DFT results

[HSE06 on r2SCAN geometries] a-GaZnO (Ga:Zn = 5:1), Ga atom (bonded to 5 O; 2.56 Å from the defect) at an O vacancy (charge +2; the missing O was bonded to 3 Ga; nearest metals Ga at 2.2 Å, Ga at 2.5 Å, Ga at 2.6 Å, Ga at 3.1 Å and Zn at 3.1 Å) (remark: such values missed their lab check; a learned potential made the glass): ⁷¹Ga quadrupole coupling C_Q (eQV_zz/h) = 21.4 MHz
[LAK on r2SCAN geometries] Ga2O3 in the amorphous state, Ga atom (bonded to 4 O; 3.97 Å from the defect) at interstitial H (charge -1; as a hydroxyl; nearest metals Ga at 2.4 Å, Ga at 2.6 Å, Ga at 3.0 Å, Ga at 3.4 Å and Ga at 3.4 Å) (remark: such values missed their lab check; a learned potential made the glass; metals trap two of the electrons; includes a lasting rearrangement of the glass): ⁷¹Ga quadrupole coupling C_Q (eQV_zz/h) = -9.5 MHz
[HSE06 on r2SCAN geometries] non-crystalline In–Ga–Zn oxide with [In]:[Ga]:[Zn] = 1:4:1, Ga atom (bonded to 6 O at 1.84 to 2.12 Å), defect-free quenched configuration #8 (remark: such values missed their lab check; a learned potential made the glass): ⁷¹Ga quadrupole coupling C_Q (eQV_zz/h) = -27.0 MHz
[LAK on r2SCAN geometries] a-InGaO (In:Ga = 1:5), Ga atom (bonded to 4 O; 3.95 Å from the defect) at an O vacancy holding two H (charge 0; as two H on metals; the missing O was bonded to 3 Ga; nearest metals Ga at 2.0 Å, Ga at 2.1 Å, Ga at 2.5 Å, Ga at 3.4 Å and In at 3.5 Å) (remark: such values missed their lab check; a learned potential made the glass): ⁷¹Ga quadrupole coupling C_Q (eQV_zz/h) = -15.6 MHz
[DFT-r2SCAN] amorphous Ga-Zn oxide (Ga:Zn = 2:1), Ga atom (bonded to 4 O; 3.55 Å from the defect) at an O vacancy holding two H (charge +2; as one H on metal and a hydroxyl; the missing O was bonded to 2 Ga and 1 Zn; nearest metals Ga at 1.7 Å, Zn at 2.0 Å, Ga at 2.5 Å, Zn at 2.9 Å and Ga at 3.1 Å) (remark: such values missed their lab check; a learned potential made the glass; includes a lasting rearrangement of the glass): ⁷¹Ga quadrupole coupling C_Q (eQV_zz/h) = 9.9 MHz, electric field gradient asymmetry parameter = 0.59
[HSE06 on r2SCAN geometries] non-crystalline In–Ga–Zn oxide with [In]:[Ga]:[Zn] = 2:3:1, Ga atom (bonded to 5 O at 1.86 to 2.12 Å), defect-free quenched configuration #8 (remark: such values missed their lab check; a learned potential made the glass): ⁷¹Ga quadrupole coupling C_Q (eQV_zz/h) = 22.9 MHz